Simulation summary

zinc-blende SiGe in F-43m, Tc on Si's site, an ordered alloy, charge 0, spin 1/2, about D2d symmetry / hybrid DFT (HSE06) / net spin on all the Ge atoms -0.12 electrons / net spin on all the Si atoms 0.04 electrons / net spin on all the Tc atoms 1.08 electrons
A-type La<sub>2</sub>O<sub>3</sub>, (Ge<sub>La</sub>–H<sub>i</sub>) defect complex, spin-1/2 center with charge +1, near-Cs symmetry / DD-PBE0 on HSE06 geometries (remark: this charge is never the stable one) / net spin on all the Ge atoms 0.34 electrons / net spin on all the H atoms 0.10 electrons / net spin on all the La atoms 0.06 electrons / net spin on all the O atoms 0.50 electrons
diamond-cubic Ge, (Sb<sub>Ge</sub>–V<sub>Ge</sub>) defect complex, charge state -1, total spin S = 1, near-C₃ᵥ symmetry, experimental lattice constants / DD-PBE0 on HSE06 geometries (remark: the ground state is unsure; probably depends on the cell's size) / net spin on all the Ge atoms 1.99 electrons / net spin on all the Sb atoms 0.01 electrons